* interstitial F at the coincidence interface of Si-terminated CoSi2(111) with Si-terminated 3C-SiC(111), most stable interstitial site, one solute atom per 1.10 nm², matched at 9:13 surface cells, rotated by 13.9°, SiC strained by 1.5% and 1.5%: r2SCAN (remark: not checked against measurements; an idealized interface, with no sites tried inside the SiC) segregation energy from an interstitial site in bulk CoSi2 (negative if bound) -3.08 eV
* interstitial fluorine at the commensurate interface between Ti(0001) and silicon-terminated CoSi2(111), area per solute 0.86 nm², surface cell ratio 7:12, relative rotation 10.9°, residual Ti strain -2.2% / -2.2%: RPBE (remark: not checked against measurements; an idealized interface, with no sites tried inside the Ti; the partner has distorted; the interface was relaxed in a higher electronic state) segregation energy from an interstitial site in bulk CoSi2 (negative if bound) (most stable site) -3.96 eV
* interstitial oxygen at the commensurate interface between Ru(0001) and silicon-terminated CoSi2(111), area per solute 0.86 nm², surface cell ratio 7:13, relative rotation 5.2°, residual Ru strain 2% / 2%: r2SCAN (remark: not checked against measurements; an idealized interface, with no sites tried inside the Ru) segregation energy from an interstitial site in bulk CoSi2 (negative if bound) (most stable site) -0.72 eV
* interstitial O at the Si-terminated CoSi2(111)/N-terminated WC-type TaN(0001) coincidence interface, one impurity atom per 0.86 nm², near-coincidence match of 7:12 surface cells, in-plane rotation 10.9°, misfit accommodated by straining TaN -2.2% and -2.2%: PBEsol (remark: not checked against measurements; an idealized interface, with no sites tried inside the TaN; a lower structure may exist; the clean interface may be only metastable) segregation energy from an interstitial site in bulk CoSi2 (negative if bound) (most stable site) -1.27 eV